Computed values

With ωB97X-D3(BJ), we obtain for gaseous NbCl5(SMe2)⁻ (doublet, anion of: pentachloro(dimethyl sulfide)niobium) a highest Hirshfeld spin population on one Cl atom of 0.06 and a Hirshfeld spin population on the dimethyl sulfide ligand of 0.03.

Calculations on gaseous NbCl4(NEtMe)⁻ (doublet, anion of: tetrachloro(ethylmethylamido)niobium) with ωB97X-D3(BJ) yield a highest Hirshfeld spin population on one Cl atom of 0.05 and a Hirshfeld spin population on the ethylmethylamido ligand of 0.05.

Calculations on gaseous TiCl3(Me-amd)⁺ (doublet, cation of: trichloro(N,N'-dimethylacetamidinato)titanium) with ωB97X-D3(BJ) yield a highest Hirshfeld spin population on one Cl atom of 0.01 and a Hirshfeld spin population on the N,N'-dimethylacetamidinato ligand of 0.98.

With ωB97X-D3(BJ), we obtain for gaseous SbCl2(OiPr)⁺ (doublet, cation of: dichloro(isopropoxo)antimony) (remark: the ion is at best metastable) a highest Hirshfeld spin population on one Cl atom of 0.02 and a Hirshfeld spin population on the isopropoxo ligand of 0.96.